Simulation summary

According to r²SCAN+U, K3Ni2Cl2F5 (space group I4/mmm) has a net magnetization of 0.00 μB/atom.

According to r²SCAN, hexavanadium tridecaoxide (space group Fmmm) has a formation energy of -2.58 eV/atom. When V6O13 (C2/m) is measured, the formation enthalpy is -4420 kJ/mol (298 K).

According to r²SCAN, LaLuTa2O8 (space group C2) has a formation energy of -3.50 eV/atom.

At the r²SCAN+D4 level, S3O3F8 (space group P1) shows a formation energy of -1.61 eV/atom.

At the r²SCAN level, nickel vanadium nitride (NiVN) (space group P4/nmm) shows a bulk modulus B of 217 GPa.

At the r²SCAN level, Li3Mg2CuTl intermetallic (space group R3m) shows a crystal density of 4.52 g/cm3, an energy relative to competing phases of 73 meV/atom, a cohesive energy of the solid of 2.13 eV/atom and an electronic density of states at the Fermi level N(E_F) of 0.29 per eV per atom.

According to r²SCAN, CoMnF6 (space group R-3) has a formation energy of -2.54 eV/atom.

At the r²SCAN level, dipotassium hexafluoromanganate (space group P-3m1) shows a largest local moment of 2.44 μ_B, a saturation magnetisation μ_0M_s of 0.00 T and an energetic preference for ferromagnetism over the lowest-lying alternative ordering of -1 meV per magnetic atom.

At the r²SCAN level, TlRaCl3 (space group Pnma) shows a crystal density of 5.20 g/cm3, an energy relative to competing phases of 49 meV/atom and a cohesive energy of the solid of 3.65 eV/atom.

According to r²SCAN, tungsten cobalt nickel silicide (W2CoNiSi2) (space group Cmcm) (without spin polarization) has a shear modulus of elasticity of 173 GPa and a Young's modulus (Y) of 436 GPa.

According to GGA-PBE, iron pernitride (space group Pnnm) has a net magnetization of 0.00 μB/atom.

At the r²SCANh level, potassium sodium platinum hydride (KNaPtH4) (space group Pmmm) shows a calculated smallest direct band-gap energy E_g,dir of 1.58 eV and a crystal density of 4.09 g/cm3.

According to r²SCAN+U, Ni2InRuO6 (space group R3) has a net magnetization of 0.10 μB/atom.

According to r²SCAN with independent particles and HSE06's gap, where absorption reaches 1 per μm, dilead trioxide (space group R-3c) (gap: HSE06, wavelength: 589, thickness: 500) (remark: by direct transitions alone, 0.30 eV above the indirect gap) has an absorption onset (α = 1 μm⁻¹) of 3.05 eV.

According to r²SCAN, Gd5Pd2 (space group C2/c) has a net magnetization of 5.71 μB/atom. In experiments on Gd5Pd2 (Fd-3m), the saturation moment per atom is 4.93 μB.

At the r²SCANh level, indium hafnium tantalum oxide (InHfTaO6) (space group P-1) shows a calculated smallest direct band-gap energy E_g,dir of 4.63 eV and a crystal density of 9.21 g/cm3.

At the r²SCAN+D4 level, C5H10PN (space group P1) shows a formation energy of -0.08 eV/atom.

According to r²SCAN+rVV10, copper zinc chloride (Cu2ZnCl4) (space group I-42m) has a formation energy of -0.94 eV/atom.

At the r²SCAN+U level, lithium nickel fluoride (LiNiF3) (space group R-3) shows a cell volume per atom of 10.3 Å³ per atom.

At the HSE level, post-perovskite CaPtO3 shows a calculated band gap E_g of 3.11 eV.

According to r²SCAN, LiMnSb (space group P4/nmm) has a largest local moment of 4.24 μ_B, a saturation magnetisation μ_0M_s of 0.00 T and an energetic preference for ferromagnetism over the lowest-lying alternative ordering of -294 meV per magnetic atom.

At the r²SCAN level, ZrBe2Si2 (space group P4/mmm) (no spin) shows a shear modulus of elasticity of 48 GPa and a Young's modulus (Y) of 128 GPa.

According to r²SCAN, NiP3O9 (space group P1) has a cell volume per atom of 14.9 Å³ per atom.

At the r²SCAN+U+rVV10 level, potassium tetrachloridoferrate(III) (space group C2) shows a formation energy of -1.46 eV/atom.

According to r²SCAN+rVV10, LiMnTe2 (space group P3m1) has a cell volume per atom of 29.7 Å³ per atom.

At the an independent-particle absorption spectrum (r²SCAN+D4, shifted to HSE06's gap) level, LiSbS2 (space group Pnma) (gap: HSE06, wavelength: 589, thickness: 500) shows a calculated absorption onset relative to the band gap of 0.08 eV, a spread of the absorption onset energy E_onset between polarisations of 0.29 eV, an optical absorption coefficient α at 589 nm of 0.00 per μm and a theoretical maximum solar cell efficiency for a film 500 nm thick of 12.7 %.

At the r²SCAN level, ordered FeGa0.5Al1.5 (space group P4mm) shows a crystal density of 5.67 g/cm3, a cohesive energy of the solid of 4.01 eV/atom and an electronic density of states at the Fermi level N(E_F) of 0.04 per eV per atom.

According to GGA-PBE, potassium niobium oxide (KNbO2) (space group P63/mmc) has a crystal density of 5.27 g/cm3, an energy relative to competing phases of 62 meV/atom and a cohesive energy of the solid of 5.60 eV/atom.

At the BEEF-vdW level, lambda-manganese(IV) oxide shows a formation energy of -1.66 eV/atom. Experimentally, MnO2 (phase not stated) has a formation enthalpy of -123 kcal/mol (298 K).

At the r²SCAN level, antiperovskite Sc3AlC shows a shear modulus of elasticity of 90 GPa and a Young's modulus (Y) of 211 GPa.

According to r²SCAN+D4, (PH3)(HF)2 (space group P1) has a formation energy of -0.83 eV/atom.

According to r²SCAN, SrRh4Si4 (space group P42/nmc) has a net magnetization of 0.00 μB/atom.